Calculated properties

Cl₄O₂Br₂ (C2/m, no. 12) was studied in r2SCAN+D4, where its magnetization M equals 0.0 μB/atom.